DFT results

We ran RPBE on a single F adatom on Ru(10-10) (remark: the same calculation in r2SCAN+rVV10 missed its lab check on barriers; the slab's magnetism may be an artefact) and found that its surface migration energy by the hopping mechanism, second easiest direction is 0.602 eV.
We ran RPBE on a titanium adatom on silver (110) (remark: the same calculation in r2SCAN+rVV10 missed its lab check on barriers; the adatom is metastable, as it's lower once it enters or rearranges the surface) and found that its surface migration energy by the hopping mechanism, second easiest direction is 1.254 eV and its exchange-mechanism migration barrier of the adatom at the surface is 0.120 eV.
We ran GGA-PBEsol on a single O adatom on clean InP(110) (remark: the same calculation in r2SCAN+rVV10 missed its lab check on barriers) and found that its surface migration energy by the hopping mechanism, second easiest direction is 1.867 eV.
We ran r²SCAN+rVV10 on a single Ta adatom on Cu(110) under 3% of biaxial tension (remark: not checked against measurements; the adatom is metastable, as it's lower once it enters or rearranges the surface) and found that its surface migration energy by the hopping mechanism, second easiest direction is 1.988 eV and its exchange-mechanism migration barrier of the adatom at the surface is 0.141 eV.